* amorphous SiO2 with 4.1 OH per nm², band of the antisymmetric C-H stretch of CH2 bonded to C and N (mixed with the antisymmetric C-H stretch of CH3 bonded to N; one mode per cell) at the reacting site after the step (O)2Hf(NEtMe)2* + H2O → (O)2Hf(NEtMe)(OH)* + HNEtMe (earlier: Hf(NEtMe)4 binds at O-H and loses NEtMe as HNEtMe, then the grafted group loses NEtMe as HNEtMe to another O-H), 1.5 nm² cell: r2SCAN+rVV10 (remark: such values missed their lab check in r2SCAN+rVV10; one small patch, and a learned potential made the glass; the product may have lower forms) harmonic wavenumber 3019 cm-1, anharmonic wavenumber (Morse estimate) 2886 cm-1, harmonic wavenumber with D in place of H 2240 cm-1
* hydroxylated m-HfO₂(1̄11) with 2.3 terminal and 2.3 bridging OH groups per nm², gain peak (mostly the scissor of CH2 bonded to C and Ga) in the infrared difference spectrum (after less before, reacting groups only, field normal to the surface, 20 cm-1 line width) of the step O-H* + GaEt3 → O-GaEt2* + C2H6, 1.3 nm² per periodic cell: r2SCAN+rVV10 (remark: such values missed their lab check in r2SCAN+rVV10; the product may have lower forms) harmonic wavenumber 1441 cm-1
* (0001) face of beta-Si₃N₄ carrying 6.0 NH₂ sites and 6.0 NH sites per nm², band of the torsion of CH3 bonded to C (one mode per cell) at the reacting site after the step N-H* + Mo(NtBu)2(NMe2)2 → N-Mo(NtBu)2(NMe2)* + HNMe2, 1.5 nm² per periodic cell: r2SCAN+rVV10 (remark: such values missed their lab check in r2SCAN+rVV10; the product may have lower forms) harmonic wavenumber 300 cm-1, harmonic wavenumber with D in place of H 216 cm-1
* clean (0001) surface of ruthenium, band of the umbrella of CH3 bonded to N (2 modes per cell) at the reacting site before the step SiMe3* → SiMe2* + Me* (earlier: SiMe3(NMe2) dissociates at its bond to NMe2), 1.0 nm² per periodic cell: r2SCAN+rVV10 (remark: such values missed their lab check in r2SCAN+rVV10) harmonic wavenumber (intensity-weighted mean) 1448 cm-1, harmonic wavenumber with D in place of H 1059 cm-1